DFT results

- (1 0 0) Nb5Al surface (Cmmm): DFT-r2SCAN E_surf 2.25 J/m²
- (1 0 0) BeGeAs2 surface (I-42d): r²SCAN+rVV10 E_surf 1.13 J/m²
- (2 1 0) Ca4SeS3 surface (Pm-3m): DFT-r2SCAN E_surf 0.78 J/m²
- (1 1 1) Ba4O3 surface (Pm-3m): r²SCAN+rVV10 E_surf 0.61 J/m²
- (1 1 0) Li3Zn2SbO6 surface (C2/m): DFT-r2SCAN E_surf 0.98 J/m²
- (1 1 3) CuAu-ordered Ga2AsP surface: DFT-r2SCAN E_surf 0.98 J/m²
- (3 1 0) Ba3Cu4As4 surface (Immm): DFT-r2SCAN E_surf 0.45 J/m²
- (1 0 2) ZnAl2Se4 surface (I-4): r²SCAN+rVV10 E_surf 0.75 J/m²
- (11-22) GaThSbO6 surface (P312): DFT-r2SCAN E_surf 1.28 J/m²
- (0 1 0) AsClF2 surface (Ama2): DFT-r2SCAN E_surf 0.02 J/m²
- Bi3OTe3 (P63/m), (10-11) surface: r²SCAN+rVV10 E_surf 0.32 J/m²
- (2 1 0) Ba5Bi3O surface (Fmmm): DFT-r2SCAN E_surf 0.51 J/m²